DFT results

## monoclinic HfO2 [P21/c], Os on Hf's site, net spin 2 μB at charge 0 and 1 μB at charge -1
HISS results
remark: such barriers missed their lab check, and real ones can be far lower
classical capture barrier from the configuration-coordinate curves (electron capture at charge 0): 0.71 eV
Marcus capture barrier (electron capture at charge 0): 0.67 eV